Calculated properties

crystal  space group  case  method  remark  result
monoclinic HfO2  No. 14  C–La defect pair (CO–LaHf), 4-coordinate O site, mean O–Hf bond length 2.20 Å, spin-only moments 0 μB (charge -1) and 1 μB (charge -2), charge -1 in a higher-lying local minimum  DFT (r2SCAN)  a lower electronic state was found; such barriers missed their lab check, and real ones can be far lower  classical electron capture barrier at charge -1 from the configuration coordinate diagram 1.13 eV; nonradiative electron capture barrier in the Marcus approximation, charge state -1 before capture 1.18 eV
Ti  No. 194  freestanding nanowire (growth direction [2-1-10], diameter 1.16 nm), 18-atom repeat unit  DFT (r2SCAN)  not checked against measurements; partly reconstructed from the ideal cut; magnetic here, unlike the bulk, perhaps spuriously  energy ΔE above the bulk crystalline phase (T = 0 K) 0.762 eV/atom; energy relative to bulk, normalised to the nominal surface area (T = 0 K) 2.05 J m⁻²
unmodified MgO (100) surface  -  ordered monolayer of the alcohol C10H5F17O (R-OH → RO* + H*, R = 1H,1H,2H,2H-perfluorodecyl, H* on a surface anion)  rev-vdW-DF2  this kind of calculation missed its lab check; at one density or more, protons moved, so the layer isn't quite the equation's product  molecular areal density of lowest energy per molecule (candidates 2.84, 3.25 and 3.79) 3.25 molecules/nm²
MgAl2O4 spinel  Fd-3m  Be on Mg's site  hybrid DFT (HSE06)  a charge may not be stable; the host's gap may be too narrow  E(+1/0) - E_VBM 0.37 eV; E_CBM - E(+1/0) 6.81 eV
bare (110) facet of RuO2  -  etch step NF3(g) → F (on 1 Ru) + NF2 (on 1 Ru) (NF3 breaking its N-F bond), 1.18 nm² surface cell  transition-state theory on RPBE//r²SCAN+rVV10  not checked against measurements; its electronic state is in doubt; r2SCAN+rVV10's magnetism here may be an artefact  log10 of the rate of passing over the activation barrier in s⁻¹ per available site, gas reactant at 1 Torr, 600 °C -1.0
gaseous GaO2  -  name: gallium dioxide  binary-encounter-Bethe (BEB) theory on Hartree-Fock orbitals with an ωB97M-V threshold  not checked against measurements  total electron-impact ionization cross section Q_ion(12 eV) 0.195 Å²; total electron-impact ionization cross section Q_ion(15 eV) 0.755 Å²; total electron-impact ionization cross section Q_ion(20 eV) 1.84 Å²
SiO2/Si(001) stack (structure 3)  -  O atom (bonded to 2 Si at 1.61 to 1.62 Å with an angle of 155°; 4.1 Å from the defect's centre; 0.3 Å into the amorphous SiO2 from the interface) at a Si vacancy with added 3 H (charge 0; spin moment 1 μB; 3.3 Å into the Si from the interface) in a stack  hybrid DFT (HSE06)  one small model of the interface  ground-state intrinsic atomic orbital (IAO) charge on the oxygen atom -0.91 e
fluorinated α-phase Al2O3(0001) with 15.3 F per square nanometre  -  ligand transfer F* + CH3COCl → Cl* + CH3COF, which hands Cl to a top Al atom (originally bonded to 3 O and 3 F), 1.37 nm² surface cell  ωB97M-V//r²SCAN+rVV10  r2SCAN+rVV10 missed its lab check on barriers; a higher saddle may lie on the way; a surface atom is also pulled from its site; the products lie above the transition state; the saddle covers only part of the step  activation energy E_a, referenced to the adsorbed state 1.63 eV; relative energy of the transition state, with the separated reactants as zero 1.33 eV
formation of cyclo[C(CH3)(NCH3)N(CH3)Si]* and H* from cyclo[C(CH3)(NCH3)N(CH3)SiH]* on the Ni(111) facet  -  -  harmonic transition-state theory on optB88-vdW//rev-vdW-DF2  the same calculation in rev-vdW-DF2 missed its lab check on barriers; a bond is so stretched that an adsorbate may be little more than its pieces; no saddle was found on the path  log10 k_b (s⁻¹ per site, unit coverages) at 300 °C 8.2
amorphous SiOC (9 at.% C, no H, modeled as Si42C10O64)  -  reaction Si-O + CH3OH → Si-OCH3 + H-O of one molecule with one Si-O bond, single typical site: bond length 1.67 Å, Si under attack with 3 O and 1 C neighbors, departing O with 2 Si neighbors and a bond angle of 131°  r²SCAN on r²SCAN+rVV10 geometries  barely checked against measurements; the glass is a bond-switching model; probably about 0.2 eV too low, to judge by coupled cluster on molecules  relative TS energy ΔE_TS (w.r.t. the gas-phase reactant and guest-free glass) 2.24 eV
4H-SiC (11-20), clean  -  C atom (bonded to 3 H and N; one of 8 alike) of intact adsorbed Hf(NMe2)4, adsorbed at a surface density of 0.93 × 10¹⁴ per cm²  HSE06 ΔSCF on r²SCAN+rVV10 geometries  its lab check passed, but had no case like this; partly dissociated, with a bond stretched by over 18%  C 1s binding energy (referenced to the vacuum level of the adsorbate-free surface, calibrated to one measured line) 291.56 eV; C 1s chemical shift referenced to the substrate's own C 1s line 3.66 eV
amorphous 2:1:1 indium-gallium-zinc oxide  -  In atom (bonded to 4 O; 3.46 Å from the defect) at an O vacancy (charge 0; the missing O was bonded to 3 In and 1 Zn; nearest metals Zn at 1.5 Å, In at 2.1 Å, In at 2.1 Å, In at 2.6 Å and In at 3.5 Å)  DFT (r2SCAN)  such values missed their lab check, which had only other elements; a learned potential made the glass; it may ionize in a larger cell  ¹¹⁵In nuclear quadrupole coupling constant (C_Q) -286 MHz; EFG asymmetry parameter η 0.65
ZrSiO4  No. 141  N–N defect pair (NO–NO), most stable geometry for each charge state  DD-r²SCAN  the pair may not be bound; not checked against measurements  relaxation volume in charge state -2 with the Fermi level at the valence band maximum 7.5 Å3; ΔV_rel (q = -2, E_F = E_C) -1.1 Å3; linear strain dependence of the formation energy under in-plane biaxial tension on (001), defect charge -2, Fermi level pinned at the valence band edge -100 meV/%; strain derivative of the defect formation energy under uniaxial tension along [100], charge state -2, Fermi level at the VBM -47 meV/%
Mo  No. 229  vacancy-mediated migration of Sb, occupying the Mo lattice site, associated with a missing Mo atom  PBEsol on r²SCAN geometries  not checked against measurements  activation energy for migration in three dimensions 1.74 eV; maximum saddle-point energy of the dopant-moving jumps, with the lowest dopant–vacancy pair as zero 0.56 eV; solute–vacancy binding energy (positive = attractive) 0.63 eV
TiN(111)/orthorhombic Hf0.5Zr0.5O2/TiN(111) stack with 5.6 additional O atoms per nm²  -  Ti atom (bonded to 5 N at 2.04 to 2.15 Å and 1 O at 2.23 Å; bonded to the added O; 2.3 Å into the electrode from the electrode's outer plane that the polarization points towards) at O on N's site (3.5 Å into the electrode from the electrode's outer plane that the polarization points towards) in a stack  PBEsol ΔSCF on r²SCAN geometries  atoms' shifts narrowly missed their lab check; one small model of the interface; the oxide has a head-to-head domain wall  ΔBE (Ti 2p, same atom, with defect minus without) -0.05 eV; Ti 2p core-level shift in the initial-state approximation, with respect to the same atom in the absence of the defect -0.04 eV; final-state contribution to the Ti 2p core-level shift relative to the same atom without the defect -0.01 eV
(101) surface of α-cristobalite SiO2 with NH2 at a coverage of 4.9 nm⁻²  -  Sn atom (in C6H18N3Sn; bonded to 3 N, and to N of the surface) of the adsorbed product of the step N-H* + Sn(NMe2)4 → N-Sn(NMe2)3* + HNMe2, adsorbed at a surface density of 0.61 × 10¹⁴ per cm²  r²SCAN on r²SCAN+rVV10 geometries  one of several forms of this termination; the surface is metastable, as it has a lower form; the product may have lower forms  initial-state Bader charge of Sn (no core hole) 2.10 e; final-state Bader charge of Sn, including the core-hole charge 2.31 e; increase in the adsorbate's Bader electron population with the core hole (an overestimate of the charge transfer) 0.20